Simulation summary

Calculations on Se2S [P21] with LDA yield a hole mass (harmonic mean over directions) of 0.927 m_e.
Calculations on CdB2O4 [I4/m] with r2SCAN yield a computed smallest direct gap of 4.140 eV.
Calculations on InBi [P4/nmm] (+4.5% biaxial strain parallel to (100), zero out-of-plane strain) with MACE-MPA-0 (machine-learned potential) yield an energy relative to the unstrained cell of 15.75 meV/atom and a mean in-plane stress, positive in tension of 1.548 GPa.
Calculations on Zn5HgS6 [P1] with Stillinger-Weber (force field) (remark: doubtful: it relaxed to a cell whose proportions differ from the given one's by over 8%) yield a volume of 19.6 Å³ per atom.